formula  symmetry  functional  result
Σ11 (554)/(-1-18)[1-10] asymmetric tilt grain boundary in bcc Nb  -  DFT-r2SCAN  shortest Nb-Nb distance 2.49 Å
monoclinic niobium diphosphide  C2/m  rev-vdW-DF2  shortest Nb-Nb distance 2.978 Å; shortest Nb-P distance 2.577 Å; shortest P-P distance 2.213 Å